DFT results

| crystal | symmetry | functional | remark | result | experiment |
|---|---|---|---|---|---|
| alpha-MnMoO4 | C2/m | GGA-PBEsol | in its own antiferromagnetic order | net magnetic moment μ 0.00 μB/atom | - |
| zinc aluminate spinel | - | revPBE+D3 | - | static ε_r 9.0 | static permittivity = 8.5 (spinel, ceramic, at microwave frequency) |